First-principles data

Task: estimate the r²SCAN result for Mg2MnN2 (space group C2/m).
Answer: heat of formation -0.7 eV per atom

Task: estimate the r2SCAN+rVV10 result for Ag2SnCl4 (space group I41/amd).
Answer: heat of formation -0.9 eV per atom

Task: estimate the r²SCAN result for K3Pd2O4 (space group Cmcm).
Answer: heat of formation -1.2 eV per atom

Task: estimate the r²SCAN result for Ca2CuAu3Ge4 (space group P-4m2).
Answer: heat of formation -0.4 eV per atom

Task: estimate the r2SCAN+rVV10 result for C10H13ClN4O5S2 (space group P-1).
Answer: heat of formation -0.3 eV per atom

Task: estimate the r²SCAN result for BaGa (space group I4/mmm).
Answer: heat of formation -0.5 eV per atom

Task: estimate the r²SCAN result for Ti12CoZn3 (space group P4/mmm).
Answer: heat of formation -0.1 eV per atom

Task: estimate the r2SCAN+U result for Na2LiMnF6 (space group P21/c).
Answer: heat of formation -3.0 eV per atom

Q: What does r²SCAN give for Hf4NiGe4 (space group C2/m)?
A: The heat of formation is -0.7 eV per atom.

Q: What does r²SCAN give for V2RhIr (space group P4/mmm)?
A: The heat of formation is -0.5 eV per atom.

Task: estimate the r2SCAN+rVV10 result for Hf3TeBr7 (space group Cm).
Answer: heat of formation -1.4 eV per atom

Task: estimate the r²SCAN result for Au3Zn2Al (space group Cmmm).
Answer: heat of formation -0.3 eV per atom